Calculated properties

amino-functionalized HfO2(001) (monoclinic phase, μ-NH2 coverage 3.8/nm², μ-OH coverage 3.8/nm²), RuO4 adsorbed, 1.06 nm² cell / r2SCAN+rVV10 (remark: includes a rearrangement of the surface; the slab has a lower form) / nearest-neighbour distance from the molecule's O to surface Hf 2.22 angstrom / nearest-neighbour distance from the molecule's Ru to surface N 2.15 angstrom / nearest-neighbour distance from the molecule's O to surface H 2.21 angstrom / maximum fractional increase in the molecule's Ru-O bond length upon adsorption 10 % / net molecular charge in the adsorbed state (Bader partitioning) -0.54 e